Simulation summary

With HSE06, we obtain for the (100) surface of orthorhombic ordered Cd0.6Zn0.4S0.6Se0.4 (space group Imm2, No. 44) (8.1 Å thick) a surface energy per unit area of 0.35 J m-2.
Calculations on the (100) surface of tetragonal ZrGa2Al (space group I-4m2, No. 119) (7.7 Å thick) with PBEsol yield a surface energy per unit area of 1.76 J m-2.
With LDA, we obtain for the (0001) surface of hexagonal Fe3As (space group P63/mmc, No. 194) (4.2 Å thick) (remark: doubtful: it includes the strain energy of another functional's geometry) a surface energy per unit area of 1.82 J m-2.
Calculations on the (001) surface of orthorhombic Bi2SSe2 (space group Pnma, No. 62) (17.3 Å thick) with r²SCAN+rVV10 yield a surface energy per unit area of 0.43 J m-2.
Calculations on the (100) surface of tetragonal BaAu2GaGe (space group P4/nmm, No. 129) (4.6 Å thick) with HSE12s+SOC (remark: doubtful: it includes the strain energy of another functional's geometry) yield a surface energy per unit area of 0.64 J m-2.
Calculations on the (11-20) surface of Sc2PAs (space group P63/mmc) (3.8 Å film) with r²SCAN yield a surface energy per unit area of 1.09 J m-2.
With r²SCAN, we obtain for the (110) surface of monoclinic Sc6N5 (space group C2/m, No. 12) (4.5 Å thick) a surface energy per unit area of 2.22 J m-2.
Calculations on the (010) surface of orthorhombic FeNi5 (space group Cmmm, No. 65) (20.8 Å thick) with r²SCAN (remark: doubtful: it includes the strain energy of another functional's geometry) yield a surface energy per unit area of 2.49 J m-2.
With HSE06, we obtain for the (100) surface of orthorhombic Sc2InN3 (space group Pmmn, No. 59) (9.6 Å thick) (remark: doubtful: it includes the strain energy of another functional's geometry) a surface energy per unit area of 2.47 J m-2.
Calculations on the (110) surface of orthorhombic FeCoPt2 (space group Pmmm, No. 47) (6.5 Å thick) with PET-OMat-S (machine-learned potential) yield a surface energy per unit area of 1.75 J m-2.
Calculations on the (001) surface of pseudo-scheelite CsO4I (21.6 Å thick) with WC (remark: doubtful: it includes the strain energy of another functional's geometry) yield a surface energy per unit area of 0.11 J m-2.
Calculations on the (001) surface of orthorhombic PbTe2 (space group Pnnm, No. 58) (9.5 Å thick) with HSE06 (remark: doubtful: it includes the strain energy of another functional's geometry) yield a surface energy per unit area of 0.15 J m-2.
Calculations on the (010) surface of orthorhombic RhCu5Al6 (space group Cmmm, No. 65) (18.9 Å thick) with r²SCAN yield a surface energy per unit area of 1.22 J m-2.
Calculations on the (100) surface of TiMn2Ga5 (space group I4/mmm) (3.8 Å film) with HISS (remark: doubtful: it includes the strain energy of another functional's geometry) yield a surface energy per unit area of 1.16 J m-2.
With r²SCAN, we obtain for the (11-20) surface of hexagonal MnPtAl (space group P63/mmc, No. 194) (6.4 Å thick) (remark: doubtful: it includes the strain energy of another functional's geometry) a surface energy per unit area of 1.67 J m-2.
With PET-OMat-S (machine-learned potential), we obtain for the (010) surface of FeSeS (space group P21/c) (11.0 Å film) a surface energy per unit area of 0.91 J m-2.
With HSE06, we obtain for the (110) surface of Mg2La3In (space group P4/mmm) (8.3 Å film) (remark: doubtful: it includes the strain energy of another functional's geometry) a surface energy per unit area of 0.81 J m-2.
Calculations on the (110) surface of tetragonal Ta5Rh4Pt (space group P4/mmm, No. 123) (6.0 Å thick) with r²SCAN yield a surface energy per unit area of 2.76 J m-2.
Calculations on the (10-10) surface of trigonal Cs2KI3 (space group P-3m1, No. 164) (13.6 Å thick) with LDA yield a surface energy per unit area of 0.32 J m-2.
Calculations on the (010) surface of monoclinic ordered NaCl0.8Br0.2 (space group C2/m, No. 12) (6.0 Å thick) with r²SCAN yield a surface energy per unit area of 0.39 J m-2.
Calculations on the (10-10) surface of hexagonal Al3AsSb2 (space group P63mc, No. 186) (7.3 Å thick) with HSE06 yield a surface energy per unit area of 0.55 J m-2.
With r²SCAN, we obtain for the (110) surface of Cs2NaScH6 (space group Fm-3m) (12.5 Å film) a surface energy per unit area of 0.33 J m-2.
With optB88-vdW, we obtain for the (110) surface of SrHfPd2 (space group P4/mmm) (9.6 Å film) (remark: doubtful: it includes the strain energy of another functional's geometry) a surface energy per unit area of 1.07 J m-2.
With r²SCAN+SOC, we obtain for the (010) surface of monoclinic Sc3TaNb2C6 (space group C2/m, No. 12) (4.8 Å thick) (remark: doubtful: it includes the strain energy of another functional's geometry) a surface energy per unit area of 3.37 J m-2.
Calculations on the (110) surface of tetragonal ordered MgS0.5Te0.5 (space group I-42d, No. 122) (8.6 Å thick) with PET-OMAD-S (machine-learned potential) yield a surface energy per unit area of 0.44 J m-2.
Calculations on the (11-20) surface of hexagonal Sc4SnBiN2 (space group P-6m2, No. 187) (8.3 Å thick) with r²SCAN yield a surface energy per unit area of 1.25 J m-2.
Calculations on the (010) surface of monoclinic Hf2PdSi2 (space group C2/m, No. 12) (7.8 Å thick) with SevenNet-l3i5 (machine-learned potential) yield a surface energy per unit area of 1.86 J m-2.
Calculations on the (100) surface of orthorhombic Cd2HgS3 (space group Cmc21, No. 36) (6.2 Å thick) with HSE06 yield a surface energy per unit area of 0.38 J m-2.
With PBEsol, we obtain for the (11-20) surface of hexagonal Nb2CN (space group P63/mmc, No. 194) (6.2 Å thick) a surface energy per unit area of 2.59 J m-2.
With r²SCAN, we obtain for the (110) surface of tetragonal Ti2TaNi (space group P4/mmm, No. 123) (4.2 Å thick) a surface energy per unit area of 2.13 J m-2.
With r²SCAN+SOC, we obtain for the (11-20) surface of trigonal BaLaAu2Sn2 (space group P-3m1, No. 164) (9.6 Å thick) (remark: doubtful: it includes the strain energy of another functional's geometry) a surface energy per unit area of 0.82 J m-2.
With PET-OMAD-S (machine-learned potential), we obtain for the (101) surface of tetragonal Ti4Ru5Si (space group P4/mmm, No. 123) (11.9 Å thick) a surface energy per unit area of 3.02 J m-2.